First-principles data

PBEsol+DMFT run on TaCo2 intermetallic (Fd-3m) finished: largest persistent d-electron local moment in the paramagnet = 0.228 μB, largest instantaneous d-shell moment m_inst = 1.476 μB, quasiparticle mass enhancement = 1.361
PBEsol+DMFT run on CrSeBr (P3m1), V_Cr (q = 0), 27 atoms/cell finished: largest persistent d-electron local moment in the paramagnet = 3.275 μB, largest instantaneous d-shell moment m_inst = 3.478 μB